DFT results

DFT (PBEsol) gives monoclinic MgCa3PSbI2 (Pm, no. 6) (on the lattice of Ca3MgPAsI2) (remark: without LO-TO splitting) a highest Γ-point phonon frequency of 308 cm^-1.